cuprite (cuprous oxide), defect pair of the H interstitial and the H interstitial, charge 0, C1 symmetry, local vibrational mode: the 6th highest of 6 found about its light atoms, mostly of atoms other than the defect's H and H, in a phonon gap by DFT (r2SCAN) (remark: the structure may be metastable in r2SCAN; the defect has a further local mode, which wasn't calculated) => mode kinetic energy fraction on O at 0.98 Å from the defect's H 0.51, fraction of the mode's kinetic energy on a nearby Cu atom (larger contribution of 2 such atoms) 0.20, mode kinetic energy fraction on the smaller contributor of 2 nearby Cu atoms 0.05, fraction of the mode's kinetic energy on a nearby O atom 0.05, mode KE fraction carried by the defect H closest to O 0.04
Ti–Cl bond scission in TiCl* to give Ti* and Cl* on Al-terminated γ-TiAl(110) by r2SCAN+rVV10//rev-vdW-DF2 (remark: this method puts whole depositions too far uphill; the energy of spin polarization is rev-vdW-DF2's; the slab's lower magnetic state isn't used) => ΔE of reaction with adsorbates at infinite separation 1.01 eV
bare NiAl(110), C atom (in C2H5; bonded to 2 H and C, and to Al and 2 Ni of the surface) of reacted GaEt3 (split into C4H10Ga (on Al and Ni) and C2H5 (on Al and Ni)), coverage 1.08 per nm² by r2SCAN on r2SCAN+rVV10 geometries (remark: other products may be lower) => net Bader charge of the carbon atom in the ground state -0.67 e, Bader charge of C with the core hole (hole charge included) -1.27 e, extra electrons in the adsorbate's Bader volumes with the core hole relative to the ground state (overestimate of charge transfer) 0.55
titanium at the coincidence-lattice interface between Mo(110) and bcc Ta(110), 1 solute per 0.63 nm², 9:8 surface unit cell match, twist angle 19.5°, Ta strain 1.1% and 1.1% by DFT (r2SCAN) (remark: this method missed its lab check; an idealized interface, with no sites tried inside the Ta; an atom of the conductor has entered the other material) => Δ(2γ_int) per solute atom in the Rice-Wang model, solute on the Ta fracture surface (negative = embrittling) 1.15 eV, work of separation with solute minus that without, per area (solute on the Ta side of the fracture) 0.29 J/m^2
La on Hf's site in a stack of monoclinic HfO2(010) between TiN(001) electrodes, 2.8 Å from the electrode's outer plane at interface 1, at a site bonded to 7 O, 9.4×10¹³ per cm² by LAK (remark: one site in one model; not checked against measurements) => formation energy at the electrode Fermi level, referenced to dhcp La and hcp Hf 0.11 eV
a-In–Ga–Zn–O with cation ratio In:Ga:Zn = 3:1:1, O atom (bonded to 1 In, 1 Ga and 2 Zn; 2.57 Å from the defect) at an O vacancy holding one H (charge -1; as H on metal; the missing O was bonded to 2 In and 1 Zn; nearest metals In at 1.6 Å, In at 2.1 Å, In at 2.2 Å, Zn at 2.6 Å and Zn at 3.1 Å) by DFT (r2SCAN) (remark: not checked against measurements; a learned potential made the glass; it may ionize in a larger cell; metals trap two of the electrons, and in HSE06 such forms are almost never as stable as charge +1; without the cell's charged background, about 0.2 eV higher per unit of positive charge; with the core hole its sign may differ) => initial-state oxygen 1s core-electron binding energy minus its mean value in the film without defects 0.18 eV, change in the atom's initial-state O 1s binding energy on introducing the defect 0.17 eV
bare (111)-oriented copper surface, Ge atom (bonded to 3 Cu of the surface) of reacted GeCl2 (split into Ge (on Cu) and 2 × Cl (on Cu)), adsorbate coverage of 1.14 per nm² by PBEsol ΔSCF on r2SCAN+rVV10 geometries (remark: not checked against measurements; a 3p hole stands in for the 3d one; other products may be lower) => XPS chemical shift of Ge 3d5/2 vs. Ge bonded to 2 Cl in GeCl2(g) (adsorbate-free surface work function added) -4.98 eV
Be in place of Al at the 180° domain wall on (10-10) in wurtzite AlN, the zigzag inversion boundary IDB*, charge -1, one defect per 93 Å² of wall, wall moving held flat by PBEsol on r2SCAN+rVV10 geometries (remark: not checked against measurements) => domain-wall motion barrier without the defect, for the same wall area 2.868 eV
EtCOOH adsorbed on bare monoclinic WO3(001), adsorbed without dissociation, 0.92/nm² by RPBE-D3//r2SCAN+rVV10 => adsorbate binding energy E_b (more negative = stronger binding) -0.94 eV
gaseous [InMe2Et]2 by PBE0-D3(BJ) => shortest centre–ligand In–C bond length 2.156 Å, max. In-C bond length (central atom to ligand) 2.683 Å, IAO partial charge of the central In atom 0.91 e, q(In) of the central atom from Bader analysis 1.24 e, through-space distance between the two central atoms 3.066 Å
reaction AlH3(N(CH3)3)* → AlH2(N(CH3)3)* + H* on Al/Sc-terminated Al3Sc(111) precovered with 16.4 Al per nm², 1.16 nm² surface supercell by harmonic transition-state theory on rev-vdW-DF2 (remark: this method missed its lab check on clean surfaces' barriers; the barrier may be too high, as the path starts above the reactants' lowest state; the surface itself rearranges; may be too fast, as any rise to the separated fragments isn't counted) => common logarithm of the reaction probability per molecule striking the surface from the gas at 300 °C 0.0
diamond cubic silicon (Fd-3m), substitutional Co atom, q = -1, defect density 1×10²⁰ cm⁻³, without phonon-carrier scattering by r2SCAN + T-matrix and Boltzmann transport (remark: this method missed its lab check on dopants that give free carriers; rough, as its electronic state depends on the k-points; its structure depends on the supercell's size) => mode-averaged phonon-defect scattering rate at ν = 1 THz 1.3 ns⁻¹, mode-averaged phonon-defect scattering rate at ν = 1.5 THz 11 ns⁻¹, mode-averaged phonon-defect scattering rate at ν = 2 THz 95 ns⁻¹, mode-averaged phonon-defect scattering rate at ν = 3 THz 180 ns⁻¹, mode-averaged phonon-defect scattering rate at ν = 4 THz 150 ns⁻¹, mode-averaged phonon-defect scattering rate at ν = 6 THz 100 ns⁻¹